First-principles data

r²SCAN predicts that Ga3 La2 Si1 Zn4 (P-4m2, no. 115) has a unscreened plasma energy of free electrons of 3.86 eV, a least unscreened plasma energy over polarisations of 3.21 eV, a lowest plasmon of 13.40 eV, a sunlight absorbed by an opaque piece of 38 %, a daylight through a 10 nm film of 17 % and a width of hyperbolic range of 0.00 eV.

r²SCAN predicts that Ba7 Sr2 (P-31m, no. 162) has a nearest neighbours (Ba–Sr) of 4.46 Å and a nearest neighbours (Ba–Ba) of 4.49 Å.

HSE06 predicts that Ag1 F7 Na3 (Cm, no. 8) has a sizes of the largest moments within atomic spheres (Ag) of 0.39 μB and a sizes of the largest moments within atomic spheres (F) of 0.23 μB.

r²SCAN+rVV10 predicts that Sr2AgSb (Amm2) has a plasma frequency of 0.57 eV, a rms Fermi velocity of 1.96 ×10⁵ m/s, a resistivity times mean free path of 326 ×10⁻¹⁶ Ω m², a lowest plasma frequency of 0.46 eV, a highest plasma frequency of 0.69 eV and a resistivity times mean free path along best axis of 245 ×10⁻¹⁶ Ω m².

r²SCAN+U gives Cr1 Cu1 Ga1 O4 (P4_122, no. 91) a formation energy of -1.82 eV/atom.

r²SCAN gives the 193Ir Mössbauer resonance in Ga1 Ir3 La3 (Cmcm, no. 63) a mean isomer shift against Ir metal of 1.53 mm/s.

r²SCAN gives Ba5 Sb1 Sn2 (I4/mcm, no. 140) a field gradient Vzz (Sn) of 20.2 ×10²¹ V/m², a field gradient's asymmetry (Sn) of 0.19, a field gradient Vzz (Sb) of 4.54 ×10²¹ V/m², a field gradient's asymmetry (Sb) of 0.00, a quadrupole coupling size (Sb) of 59.6 MHz and a highest NQR line (Sb) of 17.9 MHz.

r²SCAN+U gives Ni5 O15 Sr6 (R32, no. 155) a mean electron effective mass of 5.00 m_e.

r²SCAN predicts that Cu4 Mg2 O21 V6 (P1, no. 1) has a formation energy of -2.18 eV/atom.

r²SCAN gives Ni3InGa2 (P6/mmm) a states at the Fermi level per eV per atom of its element (Ni 3d) of 0.53, a states at the Fermi level per eV per atom of its element (In 5s) of 0.041, a states at the Fermi level per eV per atom of its element (In 5p) of 0.20, a states at the Fermi level per eV per atom of its element (Ga 4s) of 0.029 and a states at the Fermi level per eV per atom of its element (Ga 4p) of 0.35.

r²SCAN+U gives SrLa2Fe2O7 (I4/mmm) a mean electron effective mass of 11.00 m_e.

r²SCAN+rVV10 shifted to the HSE06 gap gives Ca1 Cl8 Np2 (C2/m, no. 12) a refractive index at long wavelengths of 1.85, an electronic permittivity of 3.41, a refractive index at 589 nm of 1.88, a birefringence at long wavelengths of 0.122, a birefringence at 589 nm of 0.146 and a Abbe number of 30.

r²SCAN predicts that Mn2 Sc1 Se3 (C2/m, no. 12) has a mean Bader charge (Mn) of 1.08 e, a mean Bader charge (Sc) of 1.63 e and a mean Bader charge (Se) of -1.26 e.

r²SCAN+rVV10 gives Bi2 Ca1 Sc1 (R-3m, no. 166) a volume of 30.0 Å³/atom.

r²SCAN gives In1 Mg6 Zn1 (P-6m2, no. 187) a nearest neighbours (Mg–Mg) of 3.03 Å, a nearest neighbours (Mg–Zn) of 3.05 Å and a nearest neighbours (Mg–In) of 3.08 Å.

r²SCAN+U+rVV10 predicts that F6 Ge2 Mn1 (C2/c, no. 15) has a net magnetic moment of 0.00 μB/atom.

r²SCAN+rVV10 shifted to the HSE06 gap gives C15H12N4OS (P-1, no. 2) a refractive index at 589 nm (at 13° from a) of 1.57, a refractive index at 589 nm (at 15° from b) of 2.12 and a refractive index at 589 nm (nearly perpendicular to the ab plane) of 2.24.

r²SCAN+rVV10 gives Be1 Rb1 Sc1 Te3 (Cmcm, no. 63) a field gradient Vzz (Rb) of 1.52 ×10²¹ V/m², a field gradient's asymmetry (Rb) of 0.96, a quadrupole coupling size (Rb) of 4.92 MHz, a highest NQR line (Rb) of 2.81 MHz, a field gradient Vzz (Be) of -0.183 ×10²¹ V/m² and a field gradient's asymmetry (Be) of 0.98.

r²SCAN+rVV10 gives Br6 Sn1 U1 (P-1, no. 2) a nearest neighbours (U–Br) of 2.77 Å and a nearest neighbours (Sn–Br) of 2.92 Å.

r²SCAN predicts that Cu6 Eu2 P5 (I4/mmm, no. 139) (remark: metallic, and in good metals electrons carry most of the heat) has a bulk over shear modulus of 1.81, a longitudinal sound speed of 5.11 km/s, a transverse sound speed of 2.88 km/s, a mean sound speed of 3.21 km/s, a Debye temperature of 384 K and a minimum lattice thermal conductivity of 0.98 W/(m K).

r²SCAN+U predicts that Y4Mo4O11 (Pbam) has a distance to the next valence band of its spin of 0.00 eV.

r²SCAN predicts that Hf1 In2 Li2 Pd2 Sc1 (P-4m2, no. 115) has an electrons per atom (filled shells, In 5s) of 1.2, a band centre from the Fermi level (filled shells, In 5s) of -5.91 eV, an electrons per atom (filled shells, In 5p) of 2.8 and a band centre from the Fermi level (filled shells, In 5p) of -2.07 eV.

r²SCAN gives Nb4 S8 Y1 (P6_3/mmc, no. 194) a volume of 20.7 Å³/atom.

r²SCAN predicts that N1 Ni6 Zn2 (P4/mmm, no. 123) has a formation energy of -0.14 eV/atom.

r²SCAN predicts that Bi3 N1 Zr5 (P6_3/mcm, no. 193) has a volume of 20.9 Å³/atom.

r²SCAN predicts that Np3 S8 Th5 (R-3m, no. 166) has a nearest neighbours (Np–S) of 2.81 Å and a nearest neighbours (Th–S) of 2.84 Å.

HSE06 predicts that C12H12CoN10O10S2 (P-1, no. 2) has a calculated band gap of 4.24 eV.

r²SCAN+U predicts that K2Fe(SO4)2·2H2O (P-1, no. 2) has an elastic constant (C44) of 14.3 GPa, an elastic constant (C55) of 15.7 GPa, an elastic constant (C66) of 22.0 GPa, an elastic constant (C14) of 6.6 GPa, an elastic constant (C15) of -1.1 GPa and an elastic constant (C16) of -9.1 GPa.

HSE06 predicts that HfSnS3 (P21/m) has a calculated band gap of 0.93 eV.

r²SCAN gives Co1 Th2 (C2/m, no. 12) a resistivity times mean free path along worst axis of 22.5 ×10⁻¹⁶ Ω m².

r²SCAN gives Fe1 Pd2 Rh5 (I4/mmm, no. 139) (remark: metallic, and in good metals electrons carry most of the heat) a bulk over shear modulus of 2.24, a longitudinal sound speed of 5.64 km/s, a transverse sound speed of 2.99 km/s, a mean sound speed of 3.34 km/s, a Debye temperature of 413 K and a minimum lattice thermal conductivity of 1.1 W/(m K).

r²SCAN+U+rVV10 gives Cl6 Cr1 Cs1 Mg1 (P312, no. 149) a quadrupole coupling size (Mg) of 0.966 MHz, a highest NQR line (Mg) of 0.290 MHz, a field gradient Vzz (Cr) of 0.093 ×10²¹ V/m², a field gradient's asymmetry (Cr) of 0.00, a quadrupole coupling size (Cr) of 0.339 MHz and a highest NQR line (Cr) of 0.169 MHz.